- tetragonal Nb₃Ir₅(1 0 1) surface (I4/mmm): RPBE non-dissociative CO adsorption energy with the RPBE functional -1.74 eV
- tetragonal Ca₉W₂O₉ (P4/nmm): r²SCAN density ρ 5.20 g/cm³, decomposition energy ΔE_d (compound minus competing phases) 58 meV atom⁻¹, E_coh 5.85 eV/atom